Computed values

BiLiRb2 (Cmcm), +2% biaxial strain in the (001) plane, other dimensions held
functional: DFT (r2SCAN)
remark: without LO-TO splitting
highest Γ-point phonon frequency: 397 cm⁻¹

K2GeAs2 (Ibam)
functional: DD-r²SCANH
calculated band-gap energy: 1.99 eV